At the rev-vdW-DF2 level, C_ad on free-standing ML InSe (remark: the same atoms are lower as another defect; such values missed their lab check) shows a (+/2+) level relative to the valence band maximum of -0.94 eV, a (+/2+) level's depth below the conduction band minimum of 2.41 eV, an ε(+2/+1) − E_vac of -7.10 eV, a (0/+) level relative to the valence band maximum of 0.30 eV, a (0/+) level's depth below the conduction band minimum of 1.16 eV and an ε(+1/0) − E_vac of -5.85 eV. According to HSE06, Ge on Al's site in ScAl7N8 (Cm) (an ordered alloy, on the 2a site with 4 N neighbours at a mean 1.91 Å) (remark: the host's gap may be too narrow; this method missed its lab check) has a (−/+) level relative to the valence band maximum of 4.42 eV and a (−/+) level's depth below the conduction band minimum of 0.95 eV. At the r2SCAN+rVV10 level, Y on Mo's site in free-standing monolayer 2H-MoS2 (remark: such values missed their lab check) shows a (2−/−) level relative to the valence band maximum of 1.85 eV, a (2−/−) level's depth below the conduction band minimum of -0.08 eV and an ε(-1/-2) − E_vac of -4.31 eV. According to r2SCAN with HSE06 band edges, Cd_{C} in 3C-silicon carbide (remark: an unsure finite-size correction) has a (3+/4+) level relative to the valence band maximum of 0.64 eV and a (3+/4+) level's depth below the conduction band minimum of 1.58 eV. At the DD-RSH-CAM level, Cr_{i} in β-silicon nitride (remark: a lower state may be missing; less sure for a partly filled d or f shell; the carriers may be the host's own; a charge may not be stable; this method missed its lab check) shows a (4−/−) level relative to the valence band maximum of 6.23 eV and a (4−/−) level's depth below the conduction band minimum of 0.66 eV. At the DD-r2SCAN level, S_{O} in IGZO (#10) (with its cations ordered, on the O site with 3 In + 1 Zn neighbours at a mean 2.12 Å, net spin 0 μB at charge +4 and 1 μB at charge +3) (remark: it has rearranged away from the named sites; one charge is never the lowest (negative U); an unsure charge correction) shows a (3+/4+) level relative to the valence band maximum of 2.57 eV and a (3+/4+) level's depth below the conduction band minimum of 1.52 eV. At the DD-r2SCAN level, Nb_{Si} in silicon (net spin 1 μB at charge 0 and 2 μB at charge -1) shows a (−/0) level relative to the valence band maximum of 0.58 eV and a (−/0) level's depth below the conduction band minimum of 0.57 eV. In the lab, Si (Fd-3m) shows a defect level below the conduction band of 0.28 eV (for Nb, acceptor, Nb implanted, junction space-charge techniques). According to HSE06, Ca on C's site in C (Fd-3m) (remark: not converged with the cell's size; the host's gap may be too narrow) has a (2−/−) level relative to the valence band maximum of 3.86 eV and a (2−/−) level's depth below the conduction band minimum of 1.44 eV. At the DD-r2SCAN level, V_{Ga} in monoclinic gallium oxide (on the Ga site with 4 O neighbours at a mean 1.84 Å, net spin 3 μB at charge +2 and 2 μB at charge +1) (remark: the same atoms are lower as another defect; the spin is unsure) shows a (+/2+) level relative to the valence band maximum of 1.09 eV and a (+/2+) level's depth below the conduction band minimum of 4.45 eV. At the r2SCAN level, Ru_{Hf} in monoclinic hafnium oxide (#14) (net spin 3 μB at charge +1 and 2 μB at charge 0) (remark: this method missed its lab check) shows a (0/+) level relative to the valence band maximum of 1.36 eV and a (0/+) level's depth below the conduction band minimum of 3.22 eV. At the HSE06 level, Er_{Si} in sinoite (disilicon dinitride oxide) (remark: the host's gap may be too narrow; not checked against measurements; 4f levels left out) shows a (−/0) level relative to the valence band maximum of 0.96 eV and a (−/0) level's depth below the conduction band minimum of 5.64 eV. According to r2SCAN+rVV10 with HSE06 band edges + a hydrogenic model with r2SCAN's band mass, Sn on Ga's site in zinc-blende GaSb (F-43m) (remark: an unsure finite-size correction; spin-orbit coupling matters here, and is left out; this method missed its lab check) has a (0/+) level relative to the valence band maximum of 0.88 eV and a (0/+) level's depth below the conduction band minimum of 0.00 eV. At the G0W0 from r2SCAN + r2SCAN+rVV10 relaxation energies level, P_{Cd} in hexagonal cadmium selenide (remark: spin-orbit coupling matters here, and is left out; not converged with the cell's size; not checked against measurements) shows a (0/+) level relative to the valence band maximum of 1.79 eV. At the r2SCAN+rVV10 with spin–orbit coupling level, an adatom of H on the S face on free-standing monolayer WSSe (Janus 2H) (remark: the same atoms are lower as another defect; such values missed their lab check) shows a (0/+) level relative to the valence band maximum of 0.89 eV, a (0/+) level's depth below the conduction band minimum of 0.69 eV, an ε(+1/0) − E_vac of -4.53 eV, a (−/0) level relative to the valence band maximum of 1.58 eV, a (−/0) level's depth below the conduction band minimum of 0.00 eV and an ε(0/-1) − E_vac of -3.84 eV. At the dielectric-dependent range-separated hybrid r2SCAN level, O2 at an selenium site in freestanding monolayer 2H-WSe2 (remark: such values missed their lab check) shows a (−/0) level relative to the valence band maximum of 2.46 eV, a (−/0) level's depth below the conduction band minimum of 0.11 eV and an ε(0/-1) − E_vac of -3.30 eV. At the rev-vdW-DF2 level, Zn-for-Sn substitution in a freestanding 1T-phase SnSe2 monolayer (remark: such values missed their lab check) shows a (2−/0) level relative to the valence band maximum of 1.18 eV, a (2−/0) level's depth below the conduction band minimum of -0.47 eV and an ε(0/-2) − E_vac of -5.00 eV. According to dielectric-dependent range-separated hybrid r2SCAN, Ni_Se in free-standing monolayer 2H-MoSe2 (remark: such values missed their lab check) has a (0/+) level relative to the valence band maximum of 0.32 eV, a (0/+) level's depth below the conduction band minimum of 2.11 eV, an ε(+1/0) − E_vac of -5.66 eV, a (−/0) level relative to the valence band maximum of 2.21 eV, a (−/0) level's depth below the conduction band minimum of 0.23 eV and an ε(0/-1) − E_vac of -3.78 eV. According to HSE06, Mo monovacancy in a freestanding 2H-phase MoTe2 monolayer (remark: the defect holds the carrier little better than the perfect sheet does; such values missed their lab check) has a (2−/−) level relative to the valence band maximum of 1.71 eV, a (2−/−) level's depth below the conduction band minimum of -0.14 eV and an ε(-1/-2) − E_vac of -3.51 eV. At the HSE06 level, Re on B's site in h-BN (P63/mmc) (remark: spin-orbit coupling matters here, and is left out; less sure for a partly filled d or f shell; the host's gap may be too narrow) shows a (+/2+) level relative to the valence band maximum of 1.08 eV, a (+/2+) level's depth below the conduction band minimum of 4.44 eV, a (0/+) level relative to the valence band maximum of 2.27 eV, a (0/+) level's depth below the conduction band minimum of 3.24 eV, a (−/0) level relative to the valence band maximum of 3.96 eV and a (−/0) level's depth below the conduction band minimum of 1.55 eV. According to DD-r2SCAN, Ge_{Ti} in anatase titanium dioxide (in its lowest form at each charge) (remark: not checked against measurements) has a (0/+) level relative to the valence band maximum of 0.81 eV, a pressure coefficient of ε(+1/0) − E_V of -12 meV/GPa and a linear pressure coefficient of E_CBM − ε(+1/0) of 11 meV/GPa. At the HSE06 level, the (As_{Si} + V_{O}) complex in α-quartz silica (net spin 1 μB at charge 0 and 0 μB at charge -1) shows a (−/0) level relative to the valence band maximum of 5.38 eV and a (−/0) level's depth below the conduction band minimum of 2.45 eV. At the DD-RSH-CAM level, C_{i} in zinc telluride (remark: a lower state may be missing; spin-orbit coupling matters here, and is left out; this method missed its lab check) shows a (0/+) level relative to the valence band maximum of 0.95 eV, a (0/+) level's depth below the conduction band minimum of 1.85 eV, a (−/0) level relative to the valence band maximum of 1.51 eV, a (−/0) level's depth below the conduction band minimum of 1.30 eV, a (2−/−) level relative to the valence band maximum of 2.19 eV and a (2−/−) level's depth below the conduction band minimum of 0.61 eV. According to G0W0 from r2SCAN + r2SCAN relaxation energies, Sb_{B} in zincblende boron phosphide (remark: not converged with the cell's size; not checked against measurements) has a (0/+) level relative to the valence band maximum of 1.70 eV. At the HSE06 level, V_{O} in A-lanthanum oxide (in its lowest form at each charge) (remark: not checked against measurements) shows a (0/+) level relative to the valence band maximum of 4.15 eV, a pressure coefficient of ε(+1/0) − E_V of 17 meV/GPa and a linear pressure coefficient of E_CBM − ε(+1/0) of -11 meV/GPa.